First-principles data

crystal  symmetry  functional  remark  calculated E_gap [eV]  measured
monoclinic Sr2GdOsO6  C2/m  hybrid DFT (HSE06)  -  2.16  -
Zr2TcIn  P4/mmm  r2SCAN+rVV10  -  0.00  -
Tb4Ir7Ge6  Im-3m  DFT (r2SCAN)  4f levels left out  0.00  -
tetragonal Rh2Si  I4/mcm  DFT (r2SCAN)  -  0.00  -
trigonal In2Al4O9  P-3c1  DFT (r2SCAN)  -  4.12  -
orthorhombic CaTiO3  Pnma  DD-r2SCANH  -  4.32  band gap = 3.6 eV (orthorhombic)
Ti5Al2C3 MAX phase  -  hybrid DFT (HSE06)  -  0.00  -
orthorhombic Zr3NbN2  Cmcm  hybrid DFT (HSE06)  -  0.00  -